formula, symmetry, system, functional, remark, result
Hf2SbAsBi2, P4mm, -, r²SCAN, -, density 10.74 g/cc; mean distance to the closest neighbouring atom 2.866 Å; average distance between As and its 5 nearest neighbours 3.001 Å; average distance between Sb and its 5 nearest neighbours 3.001 Å
CuAgHgSiSeTe3, P1, on the lattice of NaAgHgSiSeTe3, LDA, -, calculated bandgap 0.3 eV
Ca2Co2BSi, Immm, "-3% biaxial strain in the (100) plane, other dimensions held", r²SCAN, -, mean distance to the closest neighbouring atom 2.129 Å; minimum first-shell distance around B 1.769 Å; first-shell B bond distance (max.) 1.769 Å
HgMn3S2Te2, Cm, -, PET-OMat-S (machine-learned potential), doubtful, formation energy per atom -0.3 eV/atom
RbCl2F, P4/mmm, +1% uniaxial strain along [100], B3LYP, -, mean atomic volume 29 Å^3/atom
LaPtGe2Al, I4mm, on the lattice of LaPtGe2Si, PBEsol, -, lowest q = 0 optical phonon frequency ν_opt (minus sign if imaginary) 77.48 cm^-1
Li4HF3, Pm-3m, +1.5% shear strain between [110] and [001], PBEsol+D3(BJ), -, direction-averaged optical dielectric constant 2.368; directionally averaged long-wavelength refractive index 1.539
CuIn, C2/m, -, PBEsol, -, density 8.527 g/cc; mean distance to the closest neighbouring atom 2.634 Å; a 8.633 Å; length of lattice vector b 3.336 Å; lattice constant c 6.093 Å; β angle of the conventional unit cell 127.6 °